DFT-r2SCAN run on zirconium disilicide (ZrSi₂) (Cmcm, orthorhombic), fluorine trapped by the zirconium vacancy, 1 Si neighboring F, with off-lattice displacement of host Si (remark: not checked against measurements) finished: binding energy of interstitial fluorine to the vacancy excluding ZPE (positive for attraction) = 1.24 eV, E_bind(F_i–vacancy) incl. ZPE (attraction positive) = 1.24 eV
PBE0-D3(BJ)//ωB97X-D3(BJ) run on gas-phase dissociative electron attachment e⁻ + Hf(NMe2)3(OSiH3) → Hf(NMe2)2(OSiH3) + NMe2⁻ (remark: not checked against measurements) finished: thermodynamic energy threshold E_thr at 0 K = 3.54 eV
r2SCAN+rVV10 run on clean Si0.75Ge0.25(001)-2×1, band of the Si-P stretch of PH2 bonded to Si (mixed with the motion of the slab's own bonds; one mode per cell) at the reacting site after the step PH3(g) → PH2* + H* (at the two atoms of one dimer (bare Si and bare Si)), 2.4 nm² cell (remark: the product may have lower forms) finished: average length of the stretching bonds = 2.267 Å, k_∥ (Cartesian, interatomic, along the bond) = 9.4 eV/Å², fraction of the band's vibrational character from the assigned motion = 79 %
HSE06 on r2SCAN geometries run on amorphous In-Ga-Zn-O (In:Ga:Zn = 3:1:1), O atom (bonded to 3 In and 1 Ga; 3.21 Å from the defect) at an O vacancy (charge 0; the missing O was bonded to 4 In; nearest metals In at 1.8 Å, In at 2.1 Å, In at 2.4 Å, In at 2.6 Å and In at 3.8 Å) (remark: such values missed their lab check; a learned potential made the glass; the sign means little, as η is near 1) finished: ¹⁷O C_Q = -1.83 MHz
r2SCAN on HSE06 geometries run on hafnium(IV) silicate (HfSiO₄) (I4₁/amd, tetragonal), titanium incorporated on the hafnium sublattice neighboring boron incorporated on the silicon sublattice, charge 0, spin 1/2, about Cs symmetry, nucleus: O with 1 Si at 1.62 Å, 1 Hf at 2.09 Å and 1 Ti at 2.26 Å, 2.67 Å from the atom with the most spin, mean of 2 alike (remark: a lower, rearranged state exists; in a test radical the isotropic part was over 25% off the all-electron value) finished: a_iso(¹⁷O) = -4.86 MHz, anisotropic ¹⁷O hyperfine coupling constant b (A∥ = a + 2b) = -4.06 MHz
harmonic transition-state theory on RPBE//rev-vdW-DF2 run on bond-breaking step MoO₂F₂* → MoOF₂* + O* on silicon-precovered molybdenum (110), 10.7 Si nm⁻², surface cell area 1.12 nm² (remark: the surface itself rearranges; an adsorbed state may be short-lived; the barrier may be too high, as the path starts above the reactants' lowest state; may be too fast, as any rise to the separated fragments isn't counted) finished: log10 k_fwd (s⁻¹) at 200 °C = 1.3, log10 k_fwd (s⁻¹) at 300 °C = 3.4, log10 k_fwd (s⁻¹) at 400 °C = 4.8
DD-r2SCAN run on cassiterite (tin(IV) oxide), calcium incorporated on the tin sublattice, spin-polarized, total moment 1 μB at charge state -1 and 0 μB at charge state -2 (remark: such values missed their lab check) finished: relaxation energy in charge state -1, from the equilibrium geometry of charge state -2 = 1.13 eV, Huang–Rhys S of the final charge state -1 after a vertical transition at the geometry of charge state -2 = 34, ħΩ (charge -1, -1/-2 configuration coordinate) = 28 meV, relaxation energy in charge state -2, from the equilibrium geometry of charge state -1 = 1.36 eV, Huang–Rhys S of the final charge state -2 after a vertical transition at the geometry of charge state -1 = 37, ħΩ (charge -2, -1/-2 configuration coordinate) = 32 meV
DFT-r2SCAN run on HfZrO4 (Pc), La on Zr's site next to N on O's site, polar orthorhombic phase, Hf and Zr in alternate (001) planes, charge +2, at a 3-fold site of O, C1 symmetry finished: average distance between the defect N atom and 2 neighboring O atoms = 1.469 Å, net spin magnetic moment = 0 μ_B
DFT-HSE06 run on monoclinic hafnium dioxide, scandium incorporated on the hafnium sublattice neighboring sulfur incorporated on the oxygen sublattice, global-minimum configuration found for each charge state (remark: not checked against measurements) finished: relaxation volume in charge state -1 with the Fermi level at the valence band maximum = 5.6 Å³, Ω_rel for q = -1 with E_F at the conduction-band minimum = 5.5 Å³, slope of defect formation energy vs. (001) biaxial tensile strain, charge state -1, Fermi level at VBM = -290 meV/%, dE_f/dε (uniaxial stress ∥ [100], tensile ε > 0, q = -1, E_F = E_VBM) = -55 meV/%
rev-vdW-DF2 run on HCOOH on O-precovered Ru(0001) (5.9 O/nm²), surface cell area 1.02 nm² (remark: this method missed its lab check on clean surfaces) finished: adsorption energy, with more negative values meaning stronger binding = -1.00 eV, change in adsorption energy relative to the clean surface (positive = weaker binding) = -0.16 eV
PBE0-D3(BJ)//ωB97X-D3(BJ) run on protonolysis reaction ScBr₃ + (CH₃)₂NNH₂ → Sc(CH₃N(CH₃)NH)Br₂ + HBr in the gas phase (remark: the same calculation in ωB97M-V missed its lab check on transition metals' reaction enthalpies) finished: ΔH_rxn at 298 K = 10.9 kJ/mol
rev-vdW-DF2 run on atomic H adsorbed on Si-terminated NbSi₂(10-12) precovered with 11.7 Si per nm², surface cell area 1.53 nm² (remark: the layer has a lower arrangement that the search missed) finished: q_Bader(ads) = -0.62 e, work function shift upon adsorption = -0.09 eV, highest harmonic vibrational frequency of the adsorbate = 2027 cm-1
r2SCAN+rVV10 run on α-cristobalite SiO₂(101) surface with 4.9 single silanol groups per nm², band of the O-H stretch of hydrogen-bonded OH bonded to Si (one mode per cell) at the reacting site before the step O-HfCl2(OH)* + H2O → O-HfCl(OH)2* + HCl (earlier: HfCl4 binds at O-H and loses Cl as HCl, then H2O replaces the grafted group's Cl with OH, releasing HCl), cell area 1.6 nm² (remark: such values missed their lab check in r2SCAN+rVV10) finished: vibrational frequency in the harmonic approximation = 3408 cm-1, vibrational wavenumber in the harmonic approximation with hydrogen exchanged for deuterium = 2489 cm-1
PBEsol on r2SCAN+rVV10 geometries run on RP Ba₄Ti₃O₁₀, (001) film, -2% biaxial strain, Fmm2, axes of the ideal Ruddlesden-Popper cell with a ≤ b (remark: not checked against measurements) finished: site-averaged aa component of the O Born effective charge tensor = -3.24 e, mean Born charge of oxygen in the b direction = -3.24 e, avg. O Born effective charge (BEC, cc component) = -2.88 e
DFT-r2SCAN run on yttrium(III) oxide (Y₂O₃) (Ia-3, cubic), bixbyite (Ia-3), pulled along [100], other stress components allowed to relax (remark: not checked against measurements; in r2SCAN an instability sets in before the peak) finished: nominal tensile strain at the stress maximum = 21.2 %
r2SCAN+rVV10 run on fluorinated silicate glass (SiOF) containing 7 at.% F (Si₃₆F₈O₆₈ cell), reaction Si-F + H2S → Si-SH + HF of one molecule with one Si-F bond, at one 1.58 Å bond picked for a low transition state and for a low product, with the attacked Si bonded to 1 F and 3 O, and the leaving F to 1 Si, before the molecule comes (remark: the glass is a bond-switching model) finished: q_Bader(attacked Si) = 3.28 e, QTAIM charge of the leaving F atom = -0.84 e
DFT-HSE06 run on interstitial oxygen near the interface between amorphous HfO₂ and the underlying amorphous InGaZn₄O₇, interface 2, 0.1 Å deep in a-InGaZn₄O₇, charge +2 bonded to 2 O, charge -2 bonded to 1 Ga + 1 Hf + 1 Zn (remark: one site in one model) finished: net magnetic moment (spin only) in charge state +1 = 1 μ_B, minimum bond length at the O atom (O–O bond), charge state +1 = 1.307 Å, IAO charge of the O atom, charge state +1 = -0.18 e, largest local magnetic moment by Hirshfeld analysis, on O, charge state +1 = 0.55 μ_B
LAK on r2SCAN geometries run on amorphous In-Ga-Zn oxide (In:Ga:Zn = 2:1:1), O atom (bonded to 2 In, 1 Ga and 1 Zn; 2.62 Å from the defect) at an O vacancy with one H 2.2 Å away (charge -1; as H on metal; the missing O was bonded to 1 In and 2 Ga; the metals nearest to the vacant site are Ga at 1.0 Å, Ga at 1.8 Å, In at 2.7 Å, In at 3.0 Å and Zn at 3.4 Å) (remark: such values missed their lab check; a learned potential made the glass; metals trap two of the electrons, and in HSE06 such forms are almost never as stable as charge +1; the sign means little, as η is near 1) finished: ¹⁷O C_Q = 2.41 MHz
RPBE run on Ar diffusion in fcc Rh (bulk) (remark: the same calculation in r2SCAN missed its lab check) finished: E_m of the substitutional Ar–Rh vacancy pair = 2.16 eV
r2SCAN+rVV10//rev-vdW-DF2 run on gaseous LiC10H28NOSi2 in the saturated vapor over solid Li2(hmds)2(C4H10O)2 (C4H10O has SMILES CCOCC), 2 formula units per primitive cell of the P-4n2 molecular crystal (remark: the same calculation in rev-vdW-DF2 missed its lab check on differences between like compounds; melting and decomposition are ignored; a very soft mode may overstate the entropy and pressure) finished: mole fraction x at the 1 Torr vapor-pressure temperature = 0.72
DFT-r2SCAN run on rutile germanium oxide, silicon incorporated on the germanium sublattice neighboring gallium incorporated on the germanium sublattice, charge -1, atom: Si with 6 O at 1.75 to 1.86 Å, part of the defect finished: QTAIM atomic charge of Si in the ground state = 3.25 e
r2SCAN ΔSCF on r2SCAN+rVV10 geometries run on bare Pd(111), Mo atom (in C5MoO5; bonded to 4 C and O, and to 2 Pd of the surface) of reacted Mo(CO)6 (split into C5MoO5 (on Pd) and CO (on Pd)), coverage 0.95 per nm² (remark: its lab check passed, but had no case like this; its calibration, in a metal, may not carry over; other products may be lower; less sure for a transition metal in a compound) finished: binding energy of the Mo 3d5/2 photoemission line (zero at the Fermi level, calibrated using one measured line) = 227.65 eV
RPBE + harmonic transition-state theory on rescaled rev-vdW-DF2 geometries and vibrations run on inward migration of atomic chlorine at the (111) surface of copper, θ = 2.0 Cl atoms nm⁻², penetration from the preferred surface site to the preferred site 2.15–4.3 Å deep (remark: not checked against measurements; a whole plane shifted sideways, so it may depend on the slab's size; the saddle leads to a state with a displaced host atom) finished: log₁₀ rate constant (s⁻¹) at 200 °C = -37.8, log₁₀ rate constant (s⁻¹) at 300 °C = -29.1, log₁₀ rate constant (s⁻¹) at 400 °C = -23.0
r2SCAN+rVV10 run on a-Al₃O₃N, reaction Al-O + HBr → Al-Br + H-O of one molecule with one Al-O bond, at one 1.84 Å bond picked as typical, with the attacked Al bonded to 4 O and 1 N, and the leaving O to 3 Al at angles of 95° and 122° to the bond, in the product (remark: a learned potential made the glass; other bonds change too; the attacked bond doesn't fully break) finished: q_Bader(attacked Al) = 2.49 e, QTAIM charge of the leaving O atom = -1.53 e, atoms-in-molecules (AIM) net charge of the molecule's bromine = -0.80 e, Bader charge of the transferred hydrogen = 0.64 e